Calculated properties

## GaAl3P4 in P-43m, Ag on Al's site, an ordered alloy
HSE06 hybrid DFT results
shortest Ag–P separation, defect charge -2: 2.46 Å
Ag displacement from the ideal lattice site, charge state -2: 0.01 Å